Task: estimate the DFT (r2SCAN) result for La2IrRhAu in Pm.
Answer: transverse speed of sound in a polycrystal 1.363 km/s and elastic Debye temperature 160.5 K